DFT results

Compound, Symmetry, System, Functional, Remark, Result, observed
NaInSe2, R-3m, "(11-20) surface, 4.0 Å film", DFT-PBEsol, -, conduction band minimum below the vacuum level 3.39 eV, -
Ga3Te4, I41/amd, "Sn substituting for Ga (6-fold site), 1 in 12", DFT-PBEsol, -, density of states within about 0.4 eV of the Fermi energy 0.328 states/eV per atom, -
intermetallic BaAu₅, P6/mmm, -, DFT-r2SCAN, -, D_calc 13.37 g/cc; ⟨d_NN⟩ 2.896 Å; a-axis length 4.679 Å; c-axis length 7.351 Å; average nearest-neighbor distance around Au (CN = 7) 2.918 Å, "a = 5.69, c = 4.54 Å (CaZn5 type)"
Al₂Cl₃Ga₂P₃, -, "thin film exposing the (100) face, thickness t ≈ 10 Å (ordered-cell indices)", HSE06@PBE, -, calculated E_gap 2.07 eV, -
Cl₂CsIPb, P4/mmm, -, DFT-r2SCAN, -, D_calc 4.322 g/cc; ⟨d_NN⟩ 3.151 Å; a-axis length 5.696 Å; c-axis length 6.371 Å; average nearest-neighbor distance around Cl (CN = 2) 2.848 Å; average nearest-neighbor distance around I (CN = 2) 3.186 Å, -
scandium aluminum antimonide ScAlSb₂, R3m, -, DFT-HSE06, -, calculated E_gap 1.47 eV, -
As₂Ga₃In₃P₃Sb, Pm, -, HSE03, doubtful: it includes the strain energy of another functional's geometry, enthalpy of mixing ΔH_mix from the Pm end members In₃Ga₃As₅Sb and In₃Ga₃P₅Sb 3.619 meV per atom, -
lautite (AsCuS), -, -, PW91, -, density of states within about 0.4 eV of the Fermi energy 0.104 states/eV per atom, -
rock-salt TaC, Fm-3m, "(110) surface, 9.4 Å film", PET-MAD-S 1.6 (machine-learned potential), -, surface energy 3.56 J/m2, TaC (phase not stated): mean surface energy 1.29 J/m² (1373 K)
ZnGeHfSnO6, R3, -, DFT-PBEsol, -, calculated E_gap 1.89 eV, -
tantalum vanadium oxide TaVO₅, Pnma, "Mo at the Ta position (Mo_Ta), on 1 of 4 sublattice sites", SCAN, -, calculated largest E_g near the Fermi energy 1.913 eV; calculated energy separation between the highest filled and lowest empty states 0.000 eV, -
hafnium nitride Hf₄N₃, R3m, "B at the N position (B_N) (site 1 of 3), 8.33% B doping", DFT-PBEsol, "doubtful: the average over energy may be far from the value at the Fermi level itself, and can even change the other way", density of states within about 0.4 eV of the Fermi energy 0.446 states/eV per atom, -
low quartz (silica), -, "(0001)-oriented surface, 7.4 Å thick film", DFT-PBE, -, calculated E_gap 3.48 eV, "bulk SiO2 (quartz, P3121): band gap 9.0 eV (approximate)"
BiSb3Se3Te3, Cm, -, PET-MAD-S 1.6+D3(BJ) (machine-learned potential), -, incompressibility 32 GPa, -
YCoO₃ (yttrium cobaltite), R-3c, -, DFT (LDA), -, D_calc 6.719 g/cc; ⟨d_NN⟩ 1.942 Å; a-axis length 5.287 Å; c-axis length 12.00 Å; average nearest-neighbor distance around Y (CN = 9) 2.433 Å, -
MgCd3Zn2S6, C2, -, DFT-PBEsol, -, mean atomic volume 22.4 A^3/atom, -